[DFT-PBEsol] Cs2RbFeF6 (I4/m, #87) (remark: doubtful): electron effective mass = 8.38 m_0
[rev-vdW-DF2] S (C2/c, #15): electron effective mass = 1.30 m_0
[HSE06+D3] C10H2Cl2O2S2 (C2/c, #15): electron effective mass = 3.87 m_0
[DFT-PBEsol] chalcopyrite AgInS2 (I-42d, #122), uniaxial [110] strain of -0.5% (remark: doubtful: the gap is so narrow that the bands may be inverted): electron effective mass = 0.06 m_0
[TASK] C18H15BrF3NO (P1, #1) (remark: doubtful): electron effective mass = 3.29 m_0
[TASK] Ag2S (Cmcm, #63): electron effective mass = 0.29 m_0; vs experimental value: Ag2S (P21/c): electron mass = 0.2 m_e (300 K)
[SCAN+rVV10] InAlO3 (R3c, #161), -1.5% equibiaxial strain in (0001), other strain components zero: electron effective mass = 0.33 m_0
[HISS] K5AgO2Se (P4/mmm), +2% uniaxial strain along [001]: electron effective mass = 0.63 m_0
[DFT (LDA)] Ge2ZnO3 (P21/m, #11): electron effective mass = 1.69 m_0
[GFN1-xTB (tight binding)] GaB3N4 (Imm2, #44), under 6 GPa pressure: electron effective mass = 0.49 m_0
[TASK] GeBi2Te4 (R-3m, #166), -1% (10-10) biaxial strain: electron effective mass = 0.17 m_0
[DFT-r2SCAN] NbSeSH (R3m, #160), ε = -4.5% along [11-20], all other strain components zero (remark: doubtful): electron effective mass = 0.61 m_0
[TPSS] Si4H11NO2Te (Pmn21): electron effective mass = 1.30 m_0
[DFT-r2SCAN] AgNCO (R3m, #160): electron effective mass = 0.66 m_0
[HSE06+D3(BJ)] C28H22O2S4 (P21/c, #14), under 2 GPa pressure: electron effective mass = 1.92 m_0
[HSE06+D3] C12H6N2O2S (P21/c), at 4 GPa: electron effective mass = 2.82 m_0